First-principles data

Q: What does r2SCAN ΔSCF on r2SCAN+rVV10 geometries give for a surface Si atom (bonded to O and 2 C, and to O of the adsorbate; 1.3 Å below the adsorbate-free surface's top heavy atom) beside reacted acetic acid (turned into C3H7O2 (with CH3 from the slab, on Si)) on amorphous SiO2 with 2.1 OSiMe3 and 2.1 OH per nm² (coverage 0.69 per nm²) (remark: its lab check passed, but had no case like this; one small patch, and a learned potential made the glass; the surface is metastable, as it has a lower form; other products may be lower)?
A: The core-level Si 2p3/2 binding energy (from the vacuum level of the adsorbate-free surface, calibrated to one measured line) is 106.20 eV, the core-level Si 2p3/2 binding-energy shift (relative to the substrate's own line) is -2.19 eV, the initial-state part of the Si 2p3/2 shift (relative to the substrate's own line) is -1.99 eV and the final-state (screening) part of the Si 2p3/2 shift (relative to the substrate's own line) is -0.20 eV.

Q: What does HSE06 ΔSCF on r2SCAN+rVV10 geometries give for a surface Si atom (bonded to 3 Si, and to Ru of the adsorbate; 0.2 Å below the adsorbate-free surface's top heavy atom) beside intact adsorbed RuCp2 on clean Si(100)-p(2×2) surface with asymmetric dimers (coverage 0.85 per nm²) (remark: its lab check passed, but had no case like this; partly dissociated, with a bond stretched by over 18%)?
A: The core-level Si 2p3/2 binding energy (from the vacuum level of the adsorbate-free surface, calibrated to one measured line) is 104.19 eV and the core-level Si 2p3/2 binding-energy shift (relative to the substrate's own line) is -0.11 eV.

Task: estimate the RPBE ΔSCF on r2SCAN+rVV10 geometries result for a surface Si atom (bonded to 4 Ni and Si, and to F of the adsorbate; 0.1 Å above the adsorbate-free surface's top heavy atom) beside reacted CH2F2 (split into CH2F (on Si) and F (on Si)) on bare (010) surface of NiSi (space group Pnma, b < a and b < c) (coverage 0.89 per nm²) (remark: its lab check passed, but had no case like this; the thin slab distorts; the surface is metastable, as it has a lower form; other products may be lower).
Answer: core-level Si 2p3/2 binding energy (from the Fermi level, calibrated to one measured line) 100.10 eV and core-level Si 2p3/2 binding-energy shift (relative to the substrate's own line) 0.42 eV

Q: What does RPBE ΔSCF on r2SCAN+rVV10 geometries give for a surface Si atom (bonded to 3 Co and 3 Si, and to O of the adsorbate; 0.1 Å below the adsorbate-free surface's top heavy atom) beside intact adsorbed H2O on (111)-oriented CoSi₂ with a bare surface ending in the atomic planes Si, Co, Si (coverage 0.91 per nm²) (remark: its lab check passed, but had no case like this)?
A: The core-level Si 2p3/2 binding energy (from the Fermi level, calibrated to one measured line) is 99.63 eV and the core-level Si 2p3/2 binding-energy shift (relative to the substrate's own line) is 0.13 eV.

Task: estimate the RPBE ΔSCF on r2SCAN+rVV10 geometries result for a Si atom (bonded to 2 N and 2 C) of intact adsorbed SiMe2(NMe2)2 on clean (111) surface of copper (coverage 1.14 per nm²) (remark: its lab check passed, but had no case like this; the hole is probably overscreened in this small cell).
Answer: core-level Si 2p3/2 binding energy (from the Fermi level, calibrated to one measured line) 101.79 eV